First-principles data

compound; symmetry; method; result
ZnMoVTi; P4mm; DFT (r2SCAN); "modulus of the vanadium nuclear quadrupole coupling e²Qq/h 0.208 MHz; maximum vanadium nuclear quadrupole resonance (NQR) frequency 0.045 MHz; Vzz at the Mo nucleus 5.59 ×10²¹ V/m²; molybdenum electric field gradient (EFG) asymmetry parameter 0.00; modulus of the molybdenum nuclear quadrupole coupling e²Qq/h 2.97 MHz; maximum molybdenum nuclear quadrupole resonance (NQR) frequency 0.892 MHz"
ZrSrO3; R-3c; DFT (r2SCAN); "modulus of the zirconium nuclear quadrupole coupling e²Qq/h 9.58 MHz; maximum zirconium nuclear quadrupole resonance (NQR) frequency 2.88 MHz; Vzz at the O nucleus 1.44 ×10²¹ V/m²; oxygen electric field gradient (EFG) asymmetry parameter 0.65; modulus of the oxygen nuclear quadrupole coupling e²Qq/h 0.889 MHz; maximum oxygen nuclear quadrupole resonance (NQR) frequency 0.249 MHz"